Computed values

According to DD-RSH-CAM, germanium-site antimony in monoclinic HfGe2O6 (space group C2/c) has an E(+1/-1) - E_VBM of 5.58 eV and an E_CBM - E(+1/-1) of 2.56 eV.
According to HSE, cadmium-site indium in orthorhombic ordered CdTe0.75S0.25 (space group Pmm2) (at (0, 0, 0), Wyckoff 1a) has an E(+1/0) - E_VBM of 1.34 eV and an E_CBM - E(+1/0) of 0.01 eV.